DFT results

- KBa2Nb3O9 (P-3m1), wavelength: 1000, thickness: 10: r2SCAN reflectivity difference ΔR between polarisations at λ = 1000 nm 0 points